With mBEEF, we obtain for NbLaSr2O6 (R-3) a conduction-band effective mass of 1.05 m_0.

With SevenNet-0+D3(BJ) (machine-learned potential), we obtain for ordered Al0.25Ga0.75P0.25As0.5Sb0.25 (P1) a bulk modulus B of 66 GPa.

With r²SCAN, we obtain for Si2CGe (P63mc) (under biaxial strain of -1.5% in the (0001) plane) a density of states within about 0.2 eV of the Fermi energy of 0.172 states/eV per atom, a strain energy Es of 4.917 meV/atom and a mean biaxial stress (tension positive) of -3.494 GPa.

With MACE-MPA-0 (machine-learned potential), we obtain for Ni4Co4RuCu (P2/m) a bulk modulus B of 202 GPa.